Simulation summary

formula  space group  case  functional  a-axis lattice constant [Å]  unit-cell parameter b [Å]  c-axis lattice parameter [Å]  mass per unit volume [g/cm^3]  mean distance to the closest neighbouring atom [Å]  minimum first-shell distance around Hf [Å]
HfZrN  No. 6  +1.5% (001) biaxial strain  r2SCAN meta-GGA  5.555  3.310  10.41  9.850  2.255  2.236